DFT results

compound, space group, system, functional, magnetic moment [μ_B/atom]
Pu4As3P, "Pm-3m, cubic", +1.5% (001) biaxial strain, MGGAC, 2.47
V2InO6, "C2/m, monoclinic", +2.25% (001) biaxial strain, TM, 0.11